Simulation summary

A loss peak (mostly the O-H stretch of OH bonded to Hf; the lower in wavenumber of 2 such) in the infrared difference spectrum (after less before, reacting groups only, field normal to the surface, 20 cm-1 line width) of the step Hf-O-H* + ZnEt2 → Hf-O-ZnEt* + C2H6 (earlier: HfCl4 binds at O-H and loses Cl as HCl, then H2O replaces the grafted group's Cl with OH, releasing HCl (three times)) on α-cristobalite SiO2(101) with 4.9 single silanols per nm² (1.6 nm² cell) was studied in r2SCAN+rVV10 (remark: such values missed their lab check in r2SCAN+rVV10; the product may have lower forms), where its harmonic wavenumber equals 3803 cm-1.
Within r2SCAN+rVV10, a loss peak (mostly the O-H stretch of hydrogen-bonded OH bonded to Si) in the infrared difference spectrum (after less before, reacting groups only, field normal to the surface, 20 cm-1 line width) of the step O-H* + SiMe3(NMe2) → O-SiMe3* + HNMe2 on β-Si3N4(0001) with surface densities of 6.0 nm⁻² for OH and 6.0 nm⁻² for NH (1.5 nm² cell) (remark: such values missed their lab check in r2SCAN+rVV10; the product may have lower forms) is found to have a harmonic wavenumber of 3607 cm-1.